DFT results

At the r2SCAN level, AlB2-type magnesium diboride (0001) (P6/mmm) shows an electron work function of 3.6 eV. According to r²SCAN+rVV10, KMgH2F (P4/mmm) has an average volume per atom of 12 Å³ per atom. At the HSE06 level, Ra2TeF2 (I4/mmm) shows a theoretical direct band gap of 3.39 eV. At the LDA level, In-doped Ag (dilute limit, −0.5 GPa, 445 °C) (remark: positive pressure is hydrostatic tension) shows a binding energy of a vacancy to the solute of 0.128 eV, a solute–vacancy exchange migration energy E_m of 0.526 eV and a base-10 logarithm of the solute diffusivity D in cm²/s of -15.12. At the r2SCAN level, sodium hafnate (C2/c) shows a heat of formation of -2.8 eV atom⁻¹. At the r2SCAN level, a neutral O vacancy in NaBiO3 (R3c) (O-rich) shows an E_f of 1.1 eV. According to PBE, a surface of H3C–Si(O)(O)–S–Si–OH dimer units strained to ε = +0.5% has an energy cost of strain and steric crowding of 0.97 eV per dimer and an ionisation energy I of 4.34 eV. At the r²SCAN+rVV10 level, protactinium monocarbide (P4/mmm) shows an average volume per atom of 19 Å³ per atom.